* SiI3CH3 adsorbed on Si-terminated ZrSi2(021) (axes c < a < b): rev-vdW-DF2 shortest I-Zr distance (adsorbate I, surface Zr) 3.25 Å, d(C–H) in the adsorbate 1.10 Å, d(C–Si) in the adsorbate 1.87 Å, d_max(Si-I) within the adsorbate 2.51 Å